compound; symmetry; case; method; remark; result; measured
GaScYN3; P3m1, #156; -3.6% biaxial strain parallel to (0001); PBEsol; -; atomic volume 11 Å³ per atom; -
corundum-type Ga2O3; -; -1.2% biaxial strain parallel to (0001); r2SCAN; -; "strain energy 4.190 meV/atom; ⟨σ_∥⟩ (tension positive) -6.027 GPa"; -
AlGaAsSb; R3m, #160; -; PBE+SOC; -; calculated energy gap 0.4 eV; -
AlGaP2; P3m1, #156; -; PBE; -; atomic volume 21 Å³ per atom; -
FeTlO3; R-3c, #167; ferromagnetic (0001) sheets with alternating magnetization; LAK; doubtful: it includes the strain energy of another functional's geometry; energy relative to the ferromagnetically initialized state -453.2 meV per Fe atom; -
AlTiO3; R3c, #161; -; MACE-MPA-0 (machine-learned potential); without LO-TO splitting; highest optical phonon frequency at Γ 678 cm-1; -
HfOS; P213, #198; +1.5% biaxial strain parallel to (001); PBE0@PBE; -; calculated lowest direct bandgap 5.495 eV; -
Ge3Sb4; P63/m, #176; -; PET-OMat-S (machine-learned potential); -; atomic volume 34 Å³ per atom; -
GeSi2; Cm, #8; -2% uniaxial deformation along [010]; PBEsol; -; "strain energy 4.005 meV/atom; σ (uniaxial, tension positive) -3.116 GPa"; -
Ti4HfN5; I4/m, #87; -1.5% biaxial strain parallel to (100); r2SCAN; -; atomic volume 10 Å³ per atom; -
SnSiGe2O8; P-1, #2; +1% biaxial strain parallel to (001); SevenNet-0 (machine-learned potential); -; "strain energy 2.169 meV/atom; ⟨σ_∥⟩ (tension positive) 3.418 GPa"; -
NiPdPtCo3; Pmm2, #25; -; PET-OMat-S (machine-learned potential); -; compression modulus 153 GPa; -
NiCoPtSi6; I4mm, #107; -; RPBE; doubtful: it includes the strain energy of another functional's geometry; ΔH_f -0.4 eV/atom; -
NiFe; R-3m; -; PBE; -; "N(E) within ~0.2 eV of E_F 0.899 states/eV per atom; avg. Fermi velocity v_F 3.522 10⁵ m/s; near-E_F spin polarization -45.07 %; largest on-site spin moment 2.397 μ_B"; Fe0.5Ni0.5 (alloy, Fm-3m): ordered moment = 2.54 μB (single crystal, for Fe, 300 K, disordered, neutron scattering)
CoNiSi4; I41/amd; +1.6% uniaxial strain along [110]; GFN1-xTB (tight binding); -; "strain energy 0.874 meV/atom; σ (uniaxial, tension positive) 1.424 GPa"; -
Cr2F3Cl3; -; sheet, +1.6% uniaxial strain in its plane, at right angles to a shortest lattice vector; PBE; -; largest on-site spin moment 3.046 μ_B; -